crystal, space group, system, theory, remark, result
"adsorbed NH3 on hydroxylated bixbyite-type Y2O3(111), 3.1 bridging OH/nm²", -, molecularly adsorbed at 0.52 per nm², HSE06-D3//r2SCAN+rVV10, not checked against measurements; a bond of the surface opens, E_ad (negative values indicate attraction to the surface) -0.92 eV
Hf_ad on free-standing ML 2H-WS2, -, -, dielectric-dependent range-separated hybrid r2SCAN, -, lowest-energy charge state for a mid-gap Fermi level 1 e; most positive stable charge state 2 e; smallest stable q (signed) -1 e
gaseous WEtF5, -, name: ethylpentafluorotungsten, ωB97M-V//ωB97X-D3(BJ), -, "W 5d AO contribution to the excess-electron MO (optimized anion) 70 %; F 2p AO contribution to the excess-electron MO (optimized anion) 21 %; excess-electron MO fraction outside the free atoms' occupied AO shells (optimized anion) 5 %; r_rms (added-electron orbital, anion at its optimized geometry) 1.4 Å"
nickel monoaluminide, "Pm-3m, #221", "stretched along [100] with all other stress components relaxed to a constant 4 GPa hydrostatic pressure, stress and strain in excess of their hydrostatic values", r²SCAN, past the first instability in r2SCAN, lateral strain normal to both the tensile axis and [010] at 70% elongation -12.3 %